DFT results

Rb2Mg2AsBi [P4mm, No. 99] by HSE06 (remark: doubtful) -> hole conductivity effective mass (directional harmonic mean) 0.477 m_0
BeZnSnSiP4 [I-4, No. 82] by PBEsol -> elastic constant C13 60.31 GPa, elastic constant C33 134.9 GPa, elastic constant C44 64.93 GPa, νH 0.247, longitudinal sound velocity vl (polycrystalline) 6.393 km/s, polycrystalline shear wave velocity 3.705 km/s
HfZr2VN4 [I4/mmm, No. 139] by PET-OMat-S (machine-learned potential) (remark: not the ground state) -> bulk elastic modulus 243 GPa
orthorhombic SiS2 [Ibam, No. 72], -1% uniaxial strain along [100] by HSE06+D3 -> maximum first-shell bond length around sulfur 2.125 Å, mean ε_trans 0.285 %